- Pb₂HgO₂Br₂ [No. 12]: r²SCAN+rVV10 energy offset between the first and second valence bands 0.66 eV
- C8H7BrClNO [P21/c]: r²SCAN+rVV10 energy offset between the first and second valence bands 0.00 eV